Computed values

Task: estimate the GGA-PBEsol result for hafnium niobium nitride (Hf₂NbN₃) [#164] (+4.5% uniaxial strain along [0001]).
Answer: mean strain normal to the load axis -1.366 %

Q: What does r²SCAN give for AlB₃N₄ [#187]?
A: The average DOS within approximately ±0.4 eV of the Fermi level is 0.100 states/eV per atom.

Task: estimate the GGA-PBE result for Ba₃Ca₃InBiO₂ [#115].
Answer: lowest zone-center optical phonon frequency (negative if imaginary) -126.4 cm-1

Q: What does GGA-PBEsol give for Cd₃Zn₂S₃Se₂ [#8] (+0.75% uniaxial strain along [001])?
A: The computed minimum direct energy gap is 0.939 eV.